tetragonal palladium(II) selenide (001) covered by cubic scandium fluoride (100) by r²SCAN+rVV10 with HSE06 band edges => valence offset (film less substrate) -5.94 eV, conduction offset (film less substrate) 1.94 eV
interface of Ge0.71875Si0.28125 with Ge0.03125Si0.96875, strained to Si0.75Ge0.25 (001) by HSE06 + spin-orbit coupling => electron barrier from the first layer into the second -0.396 eV, hole barrier from the first layer into the second 0.616 eV, calculated first layer's gap 0.750 eV, calculated second layer's gap 0.970 eV
Fm-3m Au(110) on P21/c Ba3As14(010) by r²SCAN+rVV10 => shortest distance across 2.51 Å, interface dipole 0.46 eV
monoclinic hafnium trisulfide (001) grown on tetragonal barium titanate (110) by r²SCAN+rVV10 => work of separation 0.33 J/m², shortest distance across 2.78 Å, interface dipole -0.04 eV
cubic cesium chloride (110) grown on cubic sodium fluoride (100) by r²SCAN+rVV10 => work of separation 0.28 J/m², shortest distance across 2.81 Å, interface dipole 0.25 eV
C49 zirconium disilicide (010) grown on cubic cadmium telluride (110) by r²SCAN+rVV10 (remark: this method failed a lab check: work of separation) => work of separation 1.40 J/m²
HfW2–cadmium sulfide (10-10) interface by DFT-r2SCAN => interface energy 0.53 J/m²
V3Ge on ZnO(0001) by r²SCAN with HSE06 band edges (remark: this method failed its lab check) => electron barrier 0.00 eV, hole barrier 2.50 eV